DFT results

## As3PSe6 (Cm)
HSE06+D3 results
calculated density: 5.046 g/cm^3
mean nearest-neighbour (NN) spacing: 2.379 Å
unit-cell parameter a: 13.44 Å
b lattice parameter: 3.655 Å
unit-cell parameter c: 10.54 Å
β (conventional cell): 112.0 degrees

## (100)-oriented Pd5Sn surface (C2/m), 8.3 Å film
DFT-PBEsol results
WF: 4.77 eV

## Sr6TiO8 (Fm-3m), K substituting for Sr, 1 in 12
vdW-DF-cx results
remark: doubtful
total magnetic moment per cell: 0.966 Bohr magnetons

## HfPt2S2Se4 (C2/m)
rVV10 results
lowest optical phonon frequency at Γ (imaginary shown as negative): -36.86 cm^-1

## (100)-oriented Nb2Ni surface (I4/mcm), 9.2 Å film
DFT (LDA) results
N(E) within ~0.2 eV of EF: 1.256 states/eV per atom

## (001)-oriented ordered Sn0.5Ge0.5 surface (P2_1), 15.1 Å film, hydrogen-capped
SOGGA results
remark: doubtful: it includes the strain energy of another functional's geometry
surface energy γ relative to the bulk crystal and gas-phase H2: 0.733 J m-2

## stannite Cu2ZnSiTe4 (I-42m), substitutional germanium impurity at the copper site (GeCu), 1 in 10
DFT-PBEsol results
remark: doubtful
substitution energy: 1.69 eV

## CaInCl3 (Cmcm), neutral hydrogen interstitial defect (H_i), 30-atom cell
DFT (LDA) results
total magnetic moment per cell: 0.999 Bohr magnetons
maximum site-projected spin moment: 0.315 Bohr magnetons

## (001)-oriented Ba2Cu4Zn5 surface (C2/m), 18.7 Å film
r2SCAN+SOC results
WF: 3.09 eV

## TlSe-type In0.5Ga0.5Te, substitutional vanadium impurity at the gallium site, 1 in 8
PBE0-1/3 results
calculated width of the largest electronic gap close to EF: 1.043 eV
calculated gap between the highest occupied and lowest unoccupied levels: 1.043 eV
total magnetic moment per cell: 2 Bohr magnetons
maximum site-projected spin moment: 2.110 Bohr magnetons

## WMo2SSe5 (Cm), sheet, 2 layers
GLLB-SC results
calculated Eg^dir: 1.895 eV

## ZrWO4 (I41/amd), Nb substituting for Zr, 1 in 4
DFT (LDA) results
N(E) within ~0.4 eV of EF: 0.809 states/eV per atom

## TlHgInCl6 (P312), neutral chlorine vacancy (VCl), 27-atom cell
AM05 results
calculated width of the largest electronic gap close to EF: 1.621 eV
calculated gap between the highest occupied and lowest unoccupied levels: 0.352 eV

## (010)-oriented Pd8AuIn2 surface (Immm), 10.6 Å film
DFT-PBEsol results
WF: 5.04 eV

## SrIrZn2 (P6_3/mmc)
hybrid DFT (HSE06) results
calculated energy gap: 0.00 eV

## CrTa2NbC4 (R3m), substitutional zirconium impurity at the niobium site (ZrNb), 1 in 4
DFT-PBEsol results
substitution energy: -0.61 eV

## NbWS2Se2 (P3m1), substitutional iodine impurity at the selenium site (ISe) (site 3 of 4), 1 in 16
hybrid DFT (HSE06) results
remark: doubtful: it includes the strain energy of another functional's geometry
substitution energy: 0.12 eV

## Fe4Co5Ni7 (P2/m), neutral iron-on-nickel antisite (FeNi) (site 4 of 4), 32-atom cell
r2SCAN+rVV10 results
N(E) within ~0.4 eV of EF: 0.671 states/eV per atom
spin polarisation near the Fermi level: -61.04 %
total magnetic moment per cell: 52.71 Bohr magnetons
maximum site-projected spin moment: 3.053 Bohr magnetons

## PdSeO3 (P2_1/m)
r2SCAN+rVV10 results
bulk modulus: 31 GPa

## Fe3Pd5 (Cmmm), neutral Pd-on-Fe antisite (next to 2 Fe and 10 Pd), 32-atom cell
DFT (r2SCAN) results
mean outward NN displacement Δr around the defect: 0.028 Å
greatest distance moved by any host atom: 0.079 Å

## (0001)-oriented Zr3N2 surface (R-3c), 10.4 Å film
DFT-PBEsol results
WF: 4.49 eV

## BaPd2Bi3 (R-3m), neutral barium vacancy (VBa), 24-atom cell, from the pure elements
PET-MAD-S 1.6 (machine-learned potential) results
formation energy E_f: 3.69 eV

## Au4In2SnSb (I4/mmm)
DFT-PBEsol results
calculated energy gap: 0.00 eV

## La2Pd3ZnGe4 (C222)
hybrid DFT (HSE06) results
N(E) within ~0.4 eV of EF: 0.330 states/eV per atom

## Pt2Si (P31m)
DFT-PBEsol results
unit-cell parameter a: 6.479 Å
unit-cell parameter c: 3.558 Å

## Cu5In (Cmmm)
DFT (r2SCAN) results
formation enthalpy: 0.02 eV atom⁻¹

## Tl2Cu2HfS4 (C2/m)
PET-MAD-S 1.6 (machine-learned potential) results
lowest optical phonon frequency at Γ (imaginary shown as negative): 27.21 cm^-1

## ordered VSnS2.5Se1.5 (Pm), substitutional arsenic impurity at the selenium site (As_Se) (site 2 of 3), 1 in 6
DFT (r2SCAN) results
remark: doubtful: it includes the strain energy of another functional's geometry
substitution energy: 1.09 eV

## ilmenite-type ZnGeO3 (R-3)
optB88-vdW results
calculated width of the largest electronic gap close to EF: 2.522 eV
calculated gap between the highest occupied and lowest unoccupied levels: 2.522 eV

## SbBO3 (P-1)
PET-OMat-S+D3(BJ) (machine-learned potential) results
average volume per atom: 13.7 A^3/atom

## (100)-oriented LaTi2Ga4 surface (I4/mmm), 10.3 Å film
HISS results
remark: doubtful: it includes the strain energy of another functional's geometry
E_surf: 1.54 J m-2

## ordered W0.5Mo1.5CuAl5 (Cmmm)
HISS results
N(E) within ~0.4 eV of EF: 0.060 states/eV per atom